DFT results

## gas-phase reaction Mo(NtBu)2(OH)2 → Mo(NtBu)2(OH) + OH
CCSD(T)//PBE0-D3(BJ) results
remark: not checked against measurements
bond dissociation enthalpy at 298 K: 423.2 kJ/mol

## β-Si3N4 (P63/m), B_Si-C_Si associate, charge +1, spin 1, about Cs symmetry, nucleus: C with 3 N at 1.37 to 1.39 Å, part of the defect, 2.85 Å from the atom with the most spin
HSE06 results
¹³C hyperfine tensor eigenvalue with the smallest absolute value: -0.11 MHz
middle principal component of the carbon-13 HFC tensor (ordered by magnitude): -0.14 MHz
¹³C hyperfine principal value A_zz (largest in magnitude): 1.83 MHz
core contribution to A_iso(¹³C): 0.09 MHz

## non-crystalline In–Ga–Zn oxide with [In]:[Ga]:[Zn] = 1:1:2, O atom (bonded to 1 In and 3 Zn; 2.78 Å from the defect) at interstitial H (charge -1; as H on metal; nearest metals Zn at 1.7 Å, Zn at 1.7 Å, Zn at 2.7 Å, In at 2.9 Å and Zn at 3.0 Å)
r2SCAN results
remark: not checked against measurements; a learned potential made the glass; usually not the lowest form at this charge; without the cell's charged background, about 0.2 eV higher per unit of positive charge; with the core hole its sign may differ
initial-state O 1s core-level shift (CLS) from the mean O binding energy in the defect-free film: -0.28 eV
O 1s binding energy shift without final-state effects, relative to the same atom in the absence of the defect: -0.16 eV

## gas-phase reaction Ta(OH) → Ta + OH
r2SCAN-D4//PBE0-D3(BJ) results
remark: not checked against measurements; spin-orbit coupling is treated only roughly
bond dissociation enthalpy at 298 K: 453.8 kJ/mol

## orthorhombic TiSi2 (Fddd), freestanding 0.62 nm thick membrane with (010) surface orientation, made, [100] transport at 300 K, thickness of 9 atomic layers, both outermost layers Si, each 0.72 Å from the subsurface Ti layer as cut, lattice parameters ordered a < b < c
PBEsol on rescaled r2SCAN geometries results
remark: not checked against measurements
ballistic-limit G/W: 3.99 G₀/nm
specific ballistic conductance G_b/A: 0.503 ×10¹⁵ S/m²
ballistic conductance per unit area relative to bulk: 0.748
conductivity relative to bulk at the same constant relaxation time: 0.454

## cubic Al3Sc (Pm-3m), Ni_Al at the (111) APB, R = 1/2[1-10]
r2SCAN (VASP) results
remark: not checked against measurements
segregation energy at the site closest to the fault plane (negative = bound): 0.260 eV
ΔE_seg (most favorable site near the fault, negative = segregation favored): 0.081 eV
change in the fault energy per 1% of sites (of the Al sites, estimated for a dilute random solution): 12.1 mJ/m²

## hydroxylated wurtzite ZnO(0001) (5.6 bridging OH/nm²), O atom (in ClMoO2; bonded to Mo) of the adsorbed product of the step O-H* + MoO2Cl2 → O-MoO2Cl* + HCl, areal coverage of 0.92 per square nanometer
r2SCAN ΔSCF on r2SCAN+rVV10 geometries results
remark: its lab check passed, but had no case like this; the slab has an unscreened polarization field; the slab's own field lowers the top's lines by roughly 0.2 eV against the substrate's; the product may have lower forms
O 1s initial-state shift vs. the substrate line: 0.71 eV

## loss of one H atom from adsorbed H2O to the Ir(211) surface, leaving OH* and H*
harmonic transition-state theory on r2SCAN+rVV10//rev-vdW-DF2 results
remark: the same calculation in rev-vdW-DF2 missed its lab check on barriers
log10 k_f(200 °C) in s⁻¹: 6.4
log10 k_f(300 °C) in s⁻¹: 7.3
log10 k_f(400 °C) in s⁻¹: 8.0
log10 of the site-normalized backward rate constant in s⁻¹ at unit coverages, 300 °C: 0.3
log10 γ at 300 °C, γ = reaction probability per gas-surface collision: -0.3

## Mo(110), with half a layer of O in threefold hollows (2×1), after adsorbing 3.6 F per nm², reaction F(g) → F(surface), 1.12 nm² cell
r2SCAN+rVV10 results
remark: this method missed its lab check
mean reaction energy between zero coverage and this coverage: -4.96 eV

## tetragonal TiAlN2 (I41/amd), interstitial Ru diffusion, atomically ordered alloy
r2SCAN results
Bader charge of Ru in the lowest-energy configuration: -0.78 e
Ru magnetic moment in the lowest-energy configuration: 0.0 Bohr magnetons
relaxation volume in the lowest-energy state: 26.3 Å³
shortest Ru-N distance in the lowest-energy state: 1.94 angstrom
shortest Ru-Al distance in the lowest-energy state: 2.13 angstrom
shortest Ru-Ti distance in the lowest-energy state: 2.31 angstrom

## Pb-substituted rutile TiO2 (8-f.u. supercell, 1 Pb_Ti, 1 oxygen vacancy), energetically most favorable arrangement found, stress-free monoclinic cell (Cm)
HSE06 on r2SCAN+rVV10 geometries results
remark: not checked against measurements; the rutile cell is partly reconstructed
computed energy band gap: 3.6 eV

## Cl-covered Si(001)-2×1, reaction Si2H6(g) + Cl* → SiH3* + SiH3Cl(g) (exchange with a surface group; the two bonds swap partners) at a surface Si atom, 2.36 nm² cell
r2SCAN+rVV10 results
remark: not checked against measurements; includes a rearrangement after desorption
max(E_j − E_i) over all states i and later states j of the reaction path, including the desorbed state: 2.37 eV

## Al in place of Hf paired with a vacancy of O at the 180° domain wall on (010) in polar orthorhombic (Pca21) HfO2, with the tetragonal pattern reversed and the polar layers in register, which is locally Pbca, charge +1, defect at (0, 0, 0) and (-0.25, -0.25, 0.25) of the non-polar parent's cell, 3-fold O site, one defect per 53 Å² of wall, wall moving with oxygen crossing the cation plane
PBEsol on r2SCAN+rVV10 geometries results
remark: not checked against measurements
pristine-wall migration barrier for the same area of wall: 0.806 eV

## CuCl2 (001) surface, reaction Cu* + 2 Cl* + en(g) → Cu vacancy + CuCl2(en)(g) (en = ethylenediamine) at a top Cu atom (originally bonded to 4 Cl), periodic surface cell, 1.67 nm² in area
r2SCAN+rVV10 results
remark: not checked against measurements; a lower magnetic state may exist
ΔE_overall per atom removed: 1.63 eV

## parallel-plate capacitor of wurtzite-type Al0.67Sc0.33N(0001) with both Al(111) plates grounded, 8 cation planes thick, ordered alloy with zigzag chains of the rarer cation, fcc Al strained to fit the film, abrupt single-domain model, with 1/3 H added for each outermost cation at its top interface, polarized away from the top interface
TASK on r2SCAN+rVV10 geometries results
remark: the same calculation in HSE06 missed its lab check; an electrode reconstructed
n-type Schottky barrier with polarisation pointing away from the interface: 1.31 eV
φ_Bn at the interface where P points from the film into the electrode: 1.56 eV
hole barrier Φ_h at the interface with negative bound polarization charge: 2.69 eV
Φ_p (P pointing toward the interface): 2.44 eV

## clean (0001) surface of ruthenium, (cyclopentadienyl)tris(dimethylamido)hafnium adsorbed on a full inhibitor layer of 1,3-dimethylimidazol-2-ylidene (bound by IMe → C5H7N2* + ½ H2; 3.8 per nm²), 1.57 nm² of surface per supercell
transition-state theory on r2SCAN+rVV10 results
remark: not checked against measurements; with estimated vibrations
log10 of the molecular desorption rate constant in s⁻¹ at 150 °C: 12.1